Computed values

1. quartz (SiO2) [P3_221, no. 154], Pd at the Si position (PdSi): HSE06 Pd displacement from the ideal lattice site, charge state -4 1.30 Å